At the PBEsol+D3(BJ) level, the (110) surface of tetragonal GeS2 (space group I-42d) (7.9 Å film) (remark: doubtful: it includes the strain energy of another functional's geometry) shows a specific surface energy of 0.8 J m-2.

At the DFT (PBEsol) level, C4TaWZr2 (space group P-1, #2) shows a volume of 12 A^3/atom.